Computed values

SnInCuCo3 [#156] by PBEsol+SOC => density of states within about 0.2 eV of the Fermi level 0.632 states/eV per atom
Mn5Co [P-62m] by DFT (r2SCAN) => calculated band gap 0.00 eV